With r²SCAN, we obtain for SrScPO (#26) an average Bader volume of Sr of 20.2 Å³, an average Bader volume of Sc of 11.4 Å³, an average Bader volume of P of 44.9 Å³ and an average Bader volume of O of 18.5 Å³.

Calculations on SrSnSe3 (#62) with r²SCAN+rVV10 yield an average Bader volume of Sr of 19.2 Å³, an average Bader volume of Sn of 17.2 Å³ and an average Bader volume of Se of 30.9 Å³.

Calculations on Mn2Pd2PtAu2 (C2/m) with r²SCAN yield an average Bader volume of Mn of 10.8 Å³, an average Bader volume of Pd of 16.3 Å³, an average Bader volume of Pt of 19.3 Å³ and an average Bader volume of Au of 18.0 Å³.

Calculations on DyPo (#225) with r²SCAN+rVV10 yield an average Bader volume of Dy of 19.5 Å³ and an average Bader volume of Po of 42.0 Å³.

Calculations on Nb6AlTe (#200) with r²SCAN yield an average Bader volume of Nb of 17.4 Å³, an average Bader volume of Al of 14.8 Å³ and an average Bader volume of Te of 23.5 Å³.

Calculations on Ca3TiTa3N8 (#166) with r²SCAN yield an average Bader volume of Ca of 11.6 Å³, an average Bader volume of Ti of 7.4 Å³, an average Bader volume of Ta of 10.1 Å³ and an average Bader volume of N of 14.3 Å³.

With r²SCAN+rVV10, we obtain for BaAuScTe2Se (#63) an average Bader volume of Ba of 26.9 Å³, an average Bader volume of Au of 24.2 Å³, an average Bader volume of Sc of 12.0 Å³, an average Bader volume of Te of 38.2 Å³ and an average Bader volume of Se of 29.1 Å³.

Calculations on RbK3Na2Br6 (#12) with r²SCAN+rVV10 yield an average Bader volume of Rb of 27.0 Å³, an average Bader volume of K of 21.8 Å³, an average Bader volume of Na of 10.5 Å³ and an average Bader volume of Br of 46.6 Å³.